| Crystal | Space group | Case | Method | Result |
|---|---|---|---|---|
| AlCrVO7 | P-1 | - | r2SCAN | formation energy -2.41 eV atom⁻¹ |
| CsC8P | P21/m | - | r²SCAN+rVV10 | magnetic moment 0.00 μ_B/atom |
| ErIrGe3 | I4mm | - | PBE | average volume per atom 19.3 A^3/atom |
| Y2FeBr2 | P-3m1 | - | r²SCAN+rVV10 | largest atomic magnetic moment 2.34 μ_B; magnetic polarization J 0.03 T; Fermi-level spin polarization magnitude 14 % |
| Ti4FeGeSb2 | I4/mcm | - | r2SCAN | average volume per atom 16.9 A^3/atom |
| PdAuF5 | Cm | - | r2SCAN | largest atomic magnetic moment 1.07 μ_B; magnetic polarization J 0.00 T; Fermi-level spin polarization magnitude 81 %; energy advantage of parallel spin alignment over the best alternative arrangement -29 meV per magnetic atom |
| La2PdPtBi2 | P-4m2 | - | HSE06 | average volume per atom 27.5 A^3/atom |
| Mn6PdAu2 | I4/mmm | - | r2SCAN | crystal density 9.86 g/cm^3; decomposition energy ΔEd (compound minus competing phases) 66 meV/atom; E_coh per atom 3.65 eV atom⁻¹; density of states at the Fermi level 0.47 per eV per atom |
| NiRuTaTe2 | P21 | - | r²SCAN+rVV10 | decomposition energy ΔEd (compound minus competing phases) 47 meV/atom; density of states at the Fermi level 0.52 per eV per atom |
| GdNi2Be3 | P6/mmm | - | r2SCAN | average volume per atom 12.4 A^3/atom |
| MnTiO4 | P21/m | - | r²SCAN+U | crystal density 4.30 g/cm^3; decomposition energy ΔEd (compound minus competing phases) 38 meV/atom |
| LiPbBr3 | Pnma | gap: HSE06, wavelength: 589, thickness: 500 | PBE with spin-orbit coupling, by independent particles and with the shift to HSE06's gap, at 589 nm | index of refraction at λ = 589 nm with spin–orbit interaction (if hν is below the direct bandgap) 2.43; birefringence at 589 nm (if below the direct band gap, with SOC) 0.082 |
| TiFeAs | I4/mmm | - | r2SCAN | formation energy -0.70 eV atom⁻¹ |
| NaV2HSe2 | C2/m | - | r²SCAN+rVV10 | average volume per atom 17.6 A^3/atom |
| Ra2Ba3Br10 | Amm2 | - | HSE06 | computed band gap Eg 4.85 eV |
| GaGeSe | R-3m | - | r²SCAN+rVV10 | average volume per atom 24.1 A^3/atom |